{"compound": "cubic RhPtAs", "space_group": "F-43m, no. 216", "method": "LDA (VWN)", "D(E) averaged from about 0.2 eV below to about 0.2 eV above E_F [states/eV per atom]": 0.778, "average Fermi velocity [10⁵ m/s]": 3.062}
{"compound": "3R-TaSe2", "space_group": "R3m", "method": "rVV10", "D(E) averaged from about 0.2 eV below to about 0.2 eV above E_F [states/eV per atom]": 0.846, "average Fermi velocity [10⁵ m/s]": 2.511}
{"compound": "GaSb4P2As3", "space_group": "Imm2", "method": "vdW-DF-cx", "D(E) averaged from about 0.2 eV below to about 0.2 eV above E_F [states/eV per atom]": 0.327}
{"compound": "tetragonal ZrRh2Li", "space_group": "P4/mmm, no. 123", "method": "SCAN", "D(E) averaged from about 0.2 eV below to about 0.2 eV above E_F [states/eV per atom]": 0.440, "average Fermi velocity [10⁵ m/s]": 5.207}
{"compound": "Cu3AuZn4", "space_group": "P4/mmm", "system": "on the lattice of Pt3AuZn4", "method": "MS-B86bl", "D(E) averaged from about 0.2 eV below to about 0.2 eV above E_F [states/eV per atom]": 0.274}
{"compound": "hexagonal ScAg2Zn3", "space_group": "P6/mmm, no. 191", "method": "WC", "D(E) averaged from about 0.2 eV below to about 0.2 eV above E_F [states/eV per atom]": 0.466}
{"compound": "tetragonal Zr2AgAl", "space_group": "P4/mmm, no. 123", "system": "uniaxial strain ε = +1.5% along [110]", "method": "MS-B86bl", "remark": "doubtful: the average over energy may be far from the value at the Fermi level itself, and can even change the other way", "D(E) averaged from about 0.2 eV below to about 0.2 eV above E_F [states/eV per atom]": 0.802}
{"compound": "tetragonal YRu2P2", "space_group": "I4/mmm, no. 139", "system": "with the lattice vectors of ScRu2P2", "method": "GGA-PBEsol", "D(E) averaged from about 0.2 eV below to about 0.2 eV above E_F [states/eV per atom]": 0.355}
{"compound": "tetragonal NbAu2Ag", "space_group": "P4/mmm, no. 123", "method": "r2SCAN+SOC", "D(E) averaged from about 0.2 eV below to about 0.2 eV above E_F [states/eV per atom]": 0.616, "average Fermi velocity [10⁵ m/s]": 5.271}
{"compound": "trigonal Cu3O", "space_group": "P-31m, no. 162", "system": "3 GPa", "method": "LDA (VWN)", "D(E) averaged from about 0.2 eV below to about 0.2 eV above E_F [states/eV per atom]": 0.228}
{"compound": "cubic CaZnAl4", "space_group": "F-43m, no. 216", "method": "GGA-PBEsol", "D(E) averaged from about 0.2 eV below to about 0.2 eV above E_F [states/eV per atom]": 0.471, "direction-averaged Drude plasma frequency [eV]": 6.091, "⟨ρλ⟩ (orientational average) [10⁻¹⁶ Ω m²]": 11.24}
{"compound": "hexagonal BaNiZn", "space_group": "P6_3/mmc, no. 194", "method": "HSE03", "D(E) averaged from about 0.2 eV below to about 0.2 eV above E_F [states/eV per atom]": 0.536}
{"compound": "tetragonal YFe2Ga2C", "space_group": "P4/mmm, no. 123", "system": "+3% isotropic strain within the (001) plane", "method": "GGA-PBEsol", "D(E) averaged from about 0.2 eV below to about 0.2 eV above E_F [states/eV per atom]": 0.822, "E(ε) − E(0) [meV/atom]": 28.42, "average of the two in-plane principal stresses (tension taken as positive) [GPa]": 10.62}
{"compound": "tetragonal Sc3PdAg2", "space_group": "P4/mmm, no. 123", "method": "r2SCAN+SOC", "D(E) averaged from about 0.2 eV below to about 0.2 eV above E_F [states/eV per atom]": 0.706}
{"compound": "trigonal ZrNi2P2", "space_group": "P-3m1, no. 164", "method": "r²SCAN", "D(E) averaged from about 0.2 eV below to about 0.2 eV above E_F [states/eV per atom]": 0.720, "direction-averaged Drude plasma frequency [eV]": 5.230, "in-plane Drude plasma frequency [eV]": 5.017, "free-carrier plasma energy in the c direction [eV]": 5.631, "⟨ρλ⟩ (orientational average) [10⁻¹⁶ Ω m²]": 8.757, "(ρλ)_ab [10⁻¹⁶ Ω m²]": 9.332}
{"compound": "tetragonal Hf3TiPd2", "space_group": "P4mm, no. 99", "system": "-1.6% isotropic strain within the (001) plane", "method": "r²SCAN", "D(E) averaged from about 0.2 eV below to about 0.2 eV above E_F [states/eV per atom]": 0.661, "E(ε) − E(0) [meV/atom]": 3.247, "average of the two in-plane principal stresses (tension taken as positive) [GPa]": -1.674}
{"compound": "orthorhombic In2Al2GaN4As", "space_group": "Imm2, no. 44", "method": "HSE", "D(E) averaged from about 0.2 eV below to about 0.2 eV above E_F [states/eV per atom]": 0.021}
{"compound": "orthorhombic Au4CuGa", "space_group": "Cmmm, no. 65", "method": "r²SCAN", "D(E) averaged from about 0.2 eV below to about 0.2 eV above E_F [states/eV per atom]": 0.306, "direction-averaged Drude plasma frequency [eV]": 8.053, "⟨ρλ⟩ (orientational average) [10⁻¹⁶ Ω m²]": 8.751}
{"compound": "tetragonal Ag2AuIn", "space_group": "P4/mmm, no. 123", "method": "revTPSS", "D(E) averaged from about 0.2 eV below to about 0.2 eV above E_F [states/eV per atom]": 0.283, "average Fermi velocity [10⁵ m/s]": 12.17}
{"compound": "TiMoCN", "space_group": "R-3m", "method": "AM05", "D(E) averaged from about 0.2 eV below to about 0.2 eV above E_F [states/eV per atom]": 0.500}
{"compound": "tetragonal HfTiAl2", "space_group": "P4/mmm, no. 123", "system": "sheared by +1.5% between the [001] and [110] axes", "method": "HSE", "D(E) averaged from about 0.2 eV below to about 0.2 eV above E_F [states/eV per atom]": 0.559, "average Fermi velocity [10⁵ m/s]": 5.319, "E(ε) − E(0) [meV/atom]": 1.374, "shear component of the stress tensor [GPa]": 1.699}
{"compound": "monoclinic HfTiSe2Te2", "space_group": "P2/m, no. 10", "system": "+2% strain along [010], no Poisson relaxation", "method": "r2SCAN-L", "D(E) averaged from about 0.2 eV below to about 0.2 eV above E_F [states/eV per atom]": 0.236}
{"compound": "tetragonal ThSiSe", "space_group": "I4/mmm, no. 139", "system": "sheared by +4.5% between the [110] and [001] axes", "method": "optB88-vdW", "D(E) averaged from about 0.2 eV below to about 0.2 eV above E_F [states/eV per atom]": 0.171}
{"compound": "cubic Y6AlGaN2", "space_group": "Fm-3m, no. 225", "system": "sheared by +4.5% between the [110] and [001] axes", "method": "HSE", "D(E) averaged from about 0.2 eV below to about 0.2 eV above E_F [states/eV per atom]": 0.343, "E(ε) − E(0) [meV/atom]": 9.552, "shear component of the stress tensor [GPa]": 3.170}
{"compound": "hexagonal ZrNiGe", "space_group": "P6_3mc, no. 186", "method": "WC", "D(E) averaged from about 0.2 eV below to about 0.2 eV above E_F [states/eV per atom]": 0.268}
{"compound": "cubic K2TiTaO6", "space_group": "Fm-3m, no. 225", "method": "MS2", "D(E) averaged from about 0.2 eV below to about 0.2 eV above E_F [states/eV per atom]": 0.470}
{"compound": "MgYCu3Ag", "space_group": "R3m", "method": "r2SCAN+SOC", "D(E) averaged from about 0.2 eV below to about 0.2 eV above E_F [states/eV per atom]": 0.434}
{"compound": "tetragonal YZrIr2Al", "space_group": "I-4m2, no. 119", "system": "uniaxial strain ε = -2.4% along [001]", "method": "GGA-PBEsol", "D(E) averaged from about 0.2 eV below to about 0.2 eV above E_F [states/eV per atom]": 0.780, "uniaxial stress (tension positive) [GPa]": -3.479}
{"compound": "cubic Ta2WMo", "space_group": "F-43m, no. 216", "method": "HSE", "D(E) averaged from about 0.2 eV below to about 0.2 eV above E_F [states/eV per atom]": 0.619, "average Fermi velocity [10⁵ m/s]": 7.817}
{"compound": "monoclinic YVOSe2", "space_group": "C2/m, no. 12", "system": "10 GPa", "method": "GGA-PBEsol", "D(E) averaged from about 0.2 eV below to about 0.2 eV above E_F [states/eV per atom]": 0.677, "spin polarization around the Fermi energy [%]": 90.85, "maximum atom-resolved spin moment [μ_B]": 1.617}
{"compound": "trigonal V5Mo", "space_group": "P-3m1, no. 164", "method": "HISS", "remark": "doubtful: it relaxed to a cell whose proportions differ from the given one's by over 8%", "D(E) averaged from about 0.2 eV below to about 0.2 eV above E_F [states/eV per atom]": 0.879}
{"compound": "Hf2MoN3", "space_group": "Immm", "method": "HSE03+SOC", "D(E) averaged from about 0.2 eV below to about 0.2 eV above E_F [states/eV per atom]": 0.296}